Simulation summary

At the revPBE level, Zr5HfN6 (space group Pmmm) (remark: doubtful: it includes the strain energy of another functional's geometry) shows an enthalpy of formation of -1.78 eV per atom. At the PET-MAD-S 1.6 (machine-learned potential) level, monoclinic W4Ge3Si5 (space group Cm) shows a bulk elastic modulus of 192 GPa.